Calculated properties

compound; symmetry; case; theory; result
Sc3InY2N6; P3m1; -; DFT-r2SCAN; "lowest optical phonon at the zone centre (negative if imaginary) 81.61 cm⁻¹; mean lattice thermal conductivity at 300 K 9.309 W/(m K); lattice thermal conductivity across the c axis at 300 K 10.47 W/(m K); mean lattice thermal conductivity at 300 K with a single isotope of each element 9.313 W/(m K)"
HfW2N; Cmmm; -; HSE03; lowest optical phonon at the zone centre (negative if imaginary) 94.63 cm⁻¹
PdPt2As2; R-3m; same cell size and shape as PdPt2Sb2; PET-OMat-S (machine-learned potential); lowest optical phonon at the zone centre (negative if imaginary) -55.67 cm⁻¹
RbIn4; I4/mmm; -; PET-MAD-S 1.6 (machine-learned potential); lowest optical phonon at the zone centre (negative if imaginary) 32.89 cm⁻¹
In2Si2S3O3; P1; -; DFT-PBEsol; lowest optical phonon at the zone centre (negative if imaginary) 58.58 cm⁻¹
Mg2SSe; P-4m2; -; DFT-PBEsol; "lowest optical phonon at the zone centre (negative if imaginary) 96.48 cm⁻¹; mean lattice thermal conductivity at 300 K 15.05 W/(m K); lattice thermal conductivity across the c axis at 300 K 16.27 W/(m K); lattice thermal conductivity along the c axis at 300 K 12.62 W/(m K); mean lattice thermal conductivity at 300 K with a single isotope of each element 15.95 W/(m K)"
In4P3Bi; Amm2; -; PET-MAD-S 1.6 (machine-learned potential); lowest optical phonon at the zone centre (negative if imaginary) 30.79 cm⁻¹
wurtzite GaAs; P63mc; shear strain of +6.75% between the [0001] and [11-20] directions; DFT (LDA); lowest optical phonon at the zone centre (negative if imaginary) 53.28 cm⁻¹
HfNbZnC; P-3m1; -; SevenNet-l3i5 (machine-learned potential); lowest optical phonon at the zone centre (negative if imaginary) 57.28 cm⁻¹
Ti2CuPd5; I4/mmm; under biaxial strain of -1.2% in the (001) plane; DFT-r2SCAN; lowest optical phonon at the zone centre (negative if imaginary) 85.60 cm⁻¹
Ru3CuSi2; P4/mmm; -; PET-MAD-S 1.6 (machine-learned potential); lowest optical phonon at the zone centre (negative if imaginary) 71.08 cm⁻¹
K2BaO2; P-3m1; -; BEEF-vdW; lowest optical phonon at the zone centre (negative if imaginary) 60.76 cm⁻¹
Hf2ZrRh; P4/mmm; uniaxial [110] strain of +1.6%; DFT-HSE06; lowest optical phonon at the zone centre (negative if imaginary) 71.85 cm⁻¹
ordered Ba0.5Sr0.5Pb2Te3; C2/m; uniaxial [010] strain of -2.4%; DFT-PBEsol; lowest optical phonon at the zone centre (negative if imaginary) 32.10 cm⁻¹
Mg3BN3; P4/mmm; starting from the P4/mmm structure; DFT-r2SCAN; "lowest optical phonon at the zone centre (negative if imaginary) 153.4 cm⁻¹; mean lattice thermal conductivity at 300 K 17.02 W/(m K); lattice thermal conductivity across the c axis at 300 K 19.10 W/(m K); mean lattice thermal conductivity at 300 K with a single isotope of each element 17.55 W/(m K)"
BaPbSO6; P312; -; DFT (LDA); "lowest optical phonon at the zone centre (negative if imaginary) 63.34 cm⁻¹; mean electronic relative permittivity 4.311; long-wavelength refractive index (mean over directions) 2.076"